Computed values

According to HSE06 ΔSCF on r²SCAN geometries, O on S's site next to a vacancy of Mo in 2H-MoS2 (space group P63/mmc) (2H polytype, at the measured lattice, charge -2, atom: S with 1 S at 2.04 Å and 2 Mo at 2.40 to 2.42 Å, 1.7 Å from the defect) (remark: such values missed their lab check, which had only other elements) has a S 2p core-level shift relative to the perfect crystal of 0.35 eV.
According to transition-state theory on optB88-vdW//r²SCAN+rVV10, MoCl5 adsorbed on a full inhibitor layer of benzotriazole (bound by benzotriazole + OH* → C6H4N3* + H2O; 3.6 per nm²) on a-Al<sub>2</sub>O<sub>3</sub> with a surface OH coverage of 7.2 per nm² (1.11 nm² periodic slab, gas held at 10 Pa) (remark: not checked against measurements; one patch of a glass that a learned potential made; the slab has a lower form; with estimated vibrations) has a log10 θ<sub>eq</sub> of the intact molecule at 400 °C, neglecting reactions of -7.1.
According to rev-vdW-DF2//r²SCAN+rVV10, the reaction Hf(C2H5)3* + F* → Hf vacancy + HfF(C2H5)3(g) at a top Hf atom (originally bonded to already come out onto the surface, 6.3 Å from its site, and has 6 F) on fluorinated monoclinic HfO2(-111), with 18.3 F per nm² (in a rebuilt form of the surface, 1.31 nm² cell) (remark: not checked against measurements; the surface has many rebuilt forms, and lower ones may exist; the surface is metastable, as it has a lower form) has an etch product desorption energy of 2.19 eV.
At the r²SCAN on HSE06 geometries level, a nitrogen monovacancy complexed with a carbon dopant on a nitrogen site in w-aluminum nitride (charge -1, spin 1/2, about Cs symmetry, nucleus: N with 4 Al at 1.87 to 1.89 Å, 4.49 Å from the atom with the most spin) shows a C<sub>Q</sub>(¹⁴N) of -0.08 MHz and a net unpaired spin inside the atomic Voronoi polyhedron of 0.058 electrons.
According to rev-vdW-DF2 on r²SCAN+rVV10 geometries, one He atom in non-crystalline sp² BN (deepest energy well in a single cell, centered 3 Å from the closest atom of the undisturbed matrix, with a closest contact of 3.00 Å between He and B) (remark: not checked against measurements; the glass is a bond-switching model) has a dissolution energy (referenced to the free gas, negative if favorable) of -0.07 eV.
At the ωB97M-V/SMD//B3LYP-D4 level, aqueous-phase Si–H bond breaking induced by F⁻ in the SiH<sub>2</sub>(SiH<sub>3</sub>)–H cluster representing Si (plus 3 explicit H2O, etchant conc. 1 M, proceeding associatively) (remark: this method missed its lab check; the change with temperature is unreliable) shows a maximum Gibbs energy rise from the reactants or any minimum to a later transition state at 80 °C of 123.6 kJ/mol and a per-bond log10 TST rate (rate in s⁻¹) for 1 M etchant at T = 80 °C of -5.4.
According to transition-state theory on r²SCAN+rVV10, an isolated Cu adatom on one Pd layer pseudomorphic with W(110) (remark: not checked against measurements; the added element's arrangement is assumed) has a k<sub>hop</sub> per path along the easiest direction (T = 25 °C) of 2.6e+07 s⁻¹, a k<sub>hop</sub> per path along the easiest direction (T = 100 °C) of 2.4e+08 s⁻¹, a k<sub>hop</sub> per path along the easiest direction (T = 250 °C) of 3.1e+09 s⁻¹ and a k<sub>hop</sub> per path along the easiest direction (T = 400 °C) of 1.3e+10 s⁻¹.
At the GGA-PBEsol level, wurtzite Zn0.67Mg0.33O with uncompensated vacancies on 4.17% of the O sites (stress-free, one quasi-random Zn32Mg16O46 cell) (remark: the same calculation in r2SCAN+rVV10 missed its lab check) shows an ε∞ (E ⊥ c) of 4.27 and an ε<sub>zz</sub>^∞ (z ∥ c) of 4.40.
According to scalar-relativistic CCSD(T), an isolated neutral Se–Hg atom pair (lowest-energy state found, zero impact parameter, as a function of c.m. collision energy) (remark: not checked against measurements) has a minimum internuclear distance at a collision energy of 1000 eV of 0.698 Å and a minimum internuclear distance at a collision energy of 3000 eV of 0.511 Å.
According to GGA-PBEsol, Ni2NbAl (space group Fm-3m) (r2SCAN structure) (remark: the lattice has imaginary phonons at 295 K in one or more functionals) has a ballistic conductance per unit area across the (001) plane of 0.563 ×10¹⁵ S/m², a ballistic conductance per unit area across the (110) plane of 0.591 ×10¹⁵ S/m² and a ballistic conductance per unit area across the (111) plane of 0.614 ×10¹⁵ S/m².
At the CCSD(T)//ωB97X-D3(BJ) level, the fragmentation of CrS into chromium and sulfur atoms in the vapor phase (remark: not checked against measurements) shows a bond dissociation energy at 0 K of 3.16 eV.
At the DFT-LDA level, P42/nmc-phase ZrO<sub>2</sub> with 6.25% Mo cation substitution compensated by vacancies on 3.12% of the cation sites (σ = 0, single SQS configuration, Zr<sub>29</sub>Mo<sub>2</sub>O<sub>64</sub>) (remark: the same calculation in r2SCAN+rVV10 missed its lab check) shows a mean strain-clamped static permittivity, electronic plus ionic of 39.7, a smallest principal value of ε<sub>r</sub>^S (static) of 25.3, a median principal value of the static relative permittivity tensor, constant strain of 43.2 and an ε<sub>max</sub>^S (static, largest principal value) of 50.6.
At the harmonic transition-state theory on r²SCAN+rVV10//rev-vdW-DF2 level, the reaction Ru(cyclo[CCHCHCHCH])* → Ru* + cyclo[CCHCHCHCH]* on Ru(0001) (remark: the same calculation in rev-vdW-DF2 missed its lab check on barriers) shows a log₁₀ of the forward rate constant k<sub>f</sub> (s⁻¹) at 200 °C of 3.9, a log₁₀ of the forward rate constant k<sub>f</sub> (s⁻¹) at 300 °C of 5.5, a log₁₀ of the forward rate constant k<sub>f</sub> (s⁻¹) at 400 °C of 6.7 and a log10 of the reverse rate constant in s⁻¹ at 300 °C, per site at unit coverages of 9.6.
According to r²SCAN+rVV10, one Pd atom on free-standing graphene with a divacancy whose 4 rim atoms are replaced by O (where it lands) has a Bader charge of Pd of 0.10 e, a site-projected moment of Pd (Hirshfeld scheme) of 0.00 Bohr magnetons, a total magnetic moment of 0 Bohr magnetons and a d<sub>min</sub>(Pd–C) of 2.09 Å.
According to transition-state theory on rev-vdW-DF2//r²SCAN+rVV10, the reaction O-H* + butanal → O-(butanal·H)* on OH/NH-covered β-Si<sub>3</sub>N<sub>4</sub>(0001), with 6.0 OH nm⁻² and 6.0 NH nm⁻² (1.50 nm² periodic slab, gas held at 10 Pa) (remark: this method missed its lab check on sticking probabilities; an unconfirmed saddle; the slab has a lower form; with estimated vibrations) has an Arrhenius activation energy referenced to the adsorbed state at 250 °C of 0.81 eV, a base-10 logarithm of the unimolecular rate constant from the adsorbed state in s⁻¹ at 250 °C of 3.3, a log10 of the reverse rate constant in s⁻¹ at 250 °C of 5.2 and a log10 of the forward rate per site in s⁻¹ at 250 °C, ignoring the reverse reaction of -3.4.
According to LAK on r²SCAN geometries, a Ga atom (bonded to 4 O; 3.26 Å from the defect) at an O vacancy holding one H (charge +1; as H on metal; the missing O was bonded to 3 Ga; nearest metals Ga at 1.8 Å, Ga at 2.0 Å, Ga at 2.1 Å, Ga at 2.8 Å and Ga at 3.4 Å) in amorphous In-Ga-Zn oxide (In:Ga:Zn = 1:4:1) (remark: such values missed their lab check; a learned potential made the glass) has a quadrupole interaction constant C_Q of the ⁷¹Ga nucleus of -13.5 MHz.
At the GGA-PBEsol level, Sc-doped wurtzite GaN with Sc on 33.3% of cation sites ((0001) thin film, +2% epitaxial strain, one Ga<sub>32</sub>Sc<sub>16</sub>N<sub>48</sub> SQS supercell, lowest unconstrained path found for ferroelectric switching of 48 f.u.) (remark: not checked against measurements) shows a switching barrier E<sub>b</sub> of 71.2 meV per formula unit.
According to PBE0-D3(BJ)//ωB97X-D3(BJ), gaseous RuMe3⁻ (singlet, anion of: trimethylruthenium) has a triplet energy relative to the singlet (without ZPE) of 0.42 eV.
According to r²SCAN+rVV10, rutile-type TiO<sub>2</sub> with 3 Sn substituted for Ti per 8 formula units (one special quasirandom structure, stress-free, Imm2 symmetry, parent rutile axes with a ≤ b) (remark: not checked against measurements; functionals give different space groups; undoped rutile TiO2 comes out much too soft; includes local shifts around the defects) has a site-averaged Ti polar displacement δ<sub>a</sub> of 0.056 Å, a mean Ti polar displacement along the b axis of 0.056 Å and a mean polar off-centring of titanium along the c axis of 0.000 Å.
According to r²SCAN on r²SCAN+rVV10 geometries, the reaction Ca-O + H2O → Ca-OH + H-O of one molecule with one Ca-O bond in a-CaMgSi<sub>2</sub>O<sub>6</sub> (at one 2.45 Å bond picked for a low transition state and for a low product, with the attacked Ca bonded to 5 O, and the leaving O to 1 Si, 1 Mg and 1 Ca at angles of 98° and 137° to the bond) (remark: barely checked against measurements; a learned potential made the glass; other bonds change too; probably about 0.2 eV too low, to judge by coupled cluster on molecules; the search is unsure in glasses with a metal) has a saddle-point energy (isolated molecule + pristine glass taken as zero) of -0.33 eV and a ΔE‡ relative to the molecule's lowest minimum beside the bond of 0.27 eV.
At the BEEF-vdW on rev-vdW-DF2 geometries level, an ordered monolayer of the thiol C6H6S (R-SH → RS* + ½ H2, R = phenyl) on unmodified platinum (111) (3.75 molecules/nm², 1 per cell) (remark: not checked against measurements) shows a per-molecule reaction energy ΔE<sub>r</sub> (from the uncoated surface and gaseous reactant, ΔE<sub>r</sub> < 0 favorable) of -1.22 eV and a work function Φ of the uncoated substrate of 5.93 eV.
At the PBE0-D3(BJ)//ωB97X-D3(BJ) level, the gas-phase electron–TaCl<sub>4</sub>I collision process yielding the TaCl<sub>4</sub>⁺ fragment ion, a neutral I atom and 2 free electrons (remark: not checked against measurements) shows a thermochemical threshold at 0 K of 9.34 eV.
According to HSE06 on r²SCAN geometries, a Ga atom (neighbours O at 1.80, 1.83 and 1.90 Å; nearest metal In at 2.95 Å; 1.83 Å from the defect) with the most spin in its sphere at an O vacancy (charge +1; the missing O was bonded to 2 In and 1 Ga; nearest metals Ga at 1.8 Å, In at 2.0 Å, In at 2.5 Å, Ga at 3.5 Å and In at 3.5 Å) in amorphous InGaZnO<sub>4</sub> cooled from the melt at 270 K/ps (remark: a learned potential made the glass; this form is never the stable one in HSE06) has an atomic s spin population ρ<sub>s</sub> in the PAW sphere of 0.115 electrons, a p-electron spin moment of the atom within its PAW sphere of 0.115 electrons and a d contribution to the atomic spin moment inside the PAW sphere of 0.007 electrons.
According to HSE, Sn on Si's site next to a vacancy of Si in 4H-SiC (space group P63mc) (in the lowest form on its migration path) (remark: a rival form or path lies close; not checked against measurements) has a defect relaxation volume for q = 0 of -1.1 Å3.